DFT results

Formula, Space group, System, Method, Remark, Result
NiWSi, -, "(001)-cut slab, about 10 Å thick (on the ordered crystal's own axes), with Ti for the outermost W", hybrid DFT (HSE06), -, E_vac − EF 4.13 eV
Y2Pd5Ag, I4/mmm, "Cu substituting for Ag, 1 in 4", rev-vdW-DF2, doubtful: it includes the strain energy of another functional's geometry, substitution energy 0.02 eV
ordered In0.6Al0.3Ga0.1P, Pm, -, DFT (PBEsol), -, mass per unit volume 4.096 g/cm³; average nearest-neighbor distance 2.430 Å; unit-cell parameter a 6.986 Å; unit cell dimension b 4.045 Å; c lattice constant 16.65 Å; lattice parameter β (conventional cell) 97.96 °
FeBa2Ge2O7, P-421m, "neutral v_{Ba} defect, 48-atom cell", HLE16, -, total magnetic moment per cell 18 μ_B; maximum site-projected spin moment 3.827 μ_B
ordered InAs0.2P0.6Sb0.2, P1, -, DFT (PBEsol), -, calculated band-gap energy 0.16 eV
ordered InSe0.875S0.125, P3m1, "neutral S_{Se} defect (site 5 of 7), 48-atom cell, from the pure elements", HSE06+D3(BJ), doubtful: it includes the strain energy of another functional's geometry, formation enthalpy -0.17 eV
Zr3CN, R3m, "Mo_{Zr} defect (next to 3 N), 1 in 21", hybrid DFT (HSE06), -, N(E) within ~0.4 eV of EF 0.411 states/eV per atom
AgRhCa2N, P4/mmm, "neutral v_{Ag} defect, 30-atom cell", DFT (PBEsol), -, N(E) within ~0.4 eV of EF 0.399 states/eV per atom
GaRhIrTi, I-4m2, "neutral Rh_{Ti} defect, 32-atom cell", DFT (r2SCAN), -, mean radial displacement of the defect's first coordination shell (positive outward) -0.013 Å; max. displacement of host atoms 0.098 Å
ordered Cs2Cd0.5Zn0.5Pb, C2/m, -, hybrid DFT (HSE06), -, calculated widest band gap in the vicinity of the Fermi level 0.677 eV; calculated energy of the lowest unoccupied state relative to the highest occupied state 0.677 eV
NbWGeSi3, P4mm, -, MS-PBEl, -, N(E) within ~0.4 eV of EF 0.247 states/eV per atom
Y2Zr2O7, C2/m, "N substituting for O (4-fold site), 1 in 21", SevenNet-l3i5+D3(BJ) (machine-learned potential), -, substitution energy 5.01 eV
Nb2MoVS8, P-6m2, -, rVV10, -, N(E) within ~0.4 eV of EF 0.487 states/eV per atom; spin polarization near EF -7.18 %; maximum site-projected spin moment 0.879 μ_B
MgCd2Zn3Se6, Cm, -, PET-OMAD-S+D3(BJ) (machine-learned potential), -, Voigt–Reuss–Hill shear modulus 18.70 GPa; isotropic Young's modulus in the Voigt–Reuss–Hill (VRH) scheme 50.76 GPa; ν (Hill average) 0.358
ordered W0.5Mo0.5S1.5Se0.5, C2/m, "nanosheet, 2 layers", HSE06+D3(BJ), -, electron effective mass m* 0.41 m₀
Al2BaS2Se2, Cccm, "P_{S} defect, 1 in 8", DFT (PBEsol), -, substitution energy 2.95 eV
(010)-oriented Ag3Au2 surface, Fdd2, 10.5 Å film, DFT (r2SCAN), "doubtful: the cells may differ in a second way, such as a distortion that only some of them made, so their differences needn't come from the stated change", E_surf 0.93 J/m²
ordered Si0.5Sn0.5, Cm, "Al_{Sn} defect (site 5 of 5), 1 in 15", DFT (r2SCAN), -, "unit-cell parameter a 7.340 Å; unit cell dimension b 4.240 Å; c lattice constant 17.44 Å; ⟨dNN⟩ (dopant site, 4-fold coordination) 2.537 Å; lattice volume change on a per-atom basis -1.152 %"
(001)-oriented ordered Mg0.8Zn0.2In surface, P-1, 13.5 Å film, OFR2, -, E_vac − EF 3.86 eV
Cu6PdPt, P4/mmm, "neutral v_{Pd} defect, 32-atom cell, from the pure elements", DFT (r2SCAN), -, formation enthalpy 1.88 eV
(100)-oriented ordered In0.6Ga0.4As0.2Sb0.8 surface, Imm2, 6.7 Å film, AM05, doubtful: the gap is so narrow that the bands may be crossed or inverted, calculated band-gap energy 0.14 eV
ZrAu2Ga, Fm-3m, -, DFT (PBEsol), -, N(E) within ~0.4 eV of EF 0.366 states/eV per atom
AlS, Fm-3m, -, PET-OMat-S (machine-learned potential), -, bulk elastic modulus 89 GPa
MnTi2Ba3O9, P-3m1, "neutral v_{O} defect (next to 2 Ti), 45-atom cell, from the pure elements", r²SCAN+rVV10, -, formation enthalpy 3.98 eV